Simulation summary

Formula  Space group  Case  Theory  Maximum isomer shift difference Δδ between ¹¹⁹Sn sites [mm/s]  Peak separation of the ¹¹⁹Sn quadrupole doublet [mm/s]
ordered ZnSn0.5Si0.5P2  I-4, tetragonal  element: Sn  r2SCAN  0.00  0.10